Formula, Space group, System, Theory, Result
Sr₂CaPd₄In₃, C222, "point defect Ba(Sr), site fraction 1/6", r2SCAN, lattice constant a 6.681 Å; lattice constant b 6.730 Å; lattice constant c 10.97 Å; mean distance from the doped site to its 17 nearest neighbours 3.652 Å; change in volume per atom 0.800 %
NbWV₂O₈, Cm, "point defect Cl(O) (site 4 of 8), site fraction 1/24", r2SCAN, lattice constant a 12.52 Å; lattice constant b 3.911 Å; lattice constant c 6.660 Å; mean distance from the doped site to its 4 nearest neighbours 2.463 Å; change in volume per atom 2.738 %
HfZrSbAs, P6₃mc, -, r2SCAN, lattice constant a 3.919 Å; lattice constant c 13.25 Å
Mg₂CdZnTe₄, Amm2, -, r2SCAN, lattice constant a 4.519 Å; lattice constant b 9.067 Å; lattice constant c 12.81 Å